Simulation summary

| Formula | Symmetry | Case | Theory | Result | observed |
|---|---|---|---|---|---|
| InGaSb2 | Cm | - | PBEsol | cell volume per atom 31.6 Å³/atom | - |
| CdCl2-type cadmium bromide | R-3m, rhombohedral | - | PBE+D3 | E_f -1.05 eV atom⁻¹ | formation enthalpy = -316 kJ/mol (298 K) |
| SeS3 | Im-3m | - | r2SCAN+D4 | density of states N(E) averaged over approximately EF ± 0.4 eV 0.459 states/eV per atom | - |
| α-molybdenum disilicide (001) surface | - | slab thickness = 7.8 Å | PBEsol | work function Φ 4.46 eV | MoSi2 (I4/mmm): work function = 4.73 eV |